Computed values

formula & case & functional & remark & ΔE$_{stack}$ vs. AcBbA BcCaB [meV per unit cell] \\
\hline
bilayer of α-In2Se3-type Ga2Te3 (fourfold side down) on α-In2Se3-type Ga2Te3 (fourfold side up) midway between AcBbA BcCaB and AcBbA CaAbC stacking & anion positions in capital letters, lowest atomic plane first & HSE06-D3(BJ) on r²SCAN+rVV10 geometries & not checked against measurements; a layer's own planes slip at some shifts, so it may keep its form only by symmetry; sensitive to the layer spacing, which this method didn't relax & 31.89 \\